Task: estimate the vdW-DF result for a substitutional Br impurity at the S site (Br(S)) (site 2 of 3) in ordered PbS0.5Se0.5 (Pm) (1-in-6 replacement) (remark: doubtful: it includes the strain energy of another functional's geometry).
Answer: energy of substitution -0.01 eV

Task: estimate the SOGGA result for a substitutional Sn impurity at the Ga site (Sn(Ga)) (site 4 of 4) in ordered GaAs0.5Sb0.5 (P1) (1-in-16 replacement) (remark: doubtful: it includes the strain energy of another functional's geometry).
Answer: energy of substitution 0.90 eV